First-principles data

1. monoclinic NiPd₃Co₂Fe₂ in P2/m, (001)-plane biaxial strain: -1.6%: PBE maximum distance from Co to its first-shell neighbors 2.722 angstrom, (001) out-of-plane strain 0.989 %
2. monoclinic CrCoGe₂ in P2₁, -3% uniaxial deformation along [001]: PBE maximum distance from Co to its first-shell neighbors 2.975 angstrom, average lateral strain 0.972 %
3. orthorhombic CoCs₂Se₂ in Ibam: PBEsol (remark: not the ground state) maximum distance from Co to its first-shell neighbors 2.399 angstrom
4. orthorhombic PtCoFe₂ in Amm2, -1.5% uniaxial deformation along [001]: PBE maximum distance from Co to its first-shell neighbors 2.684 angstrom, average lateral strain 0.594 %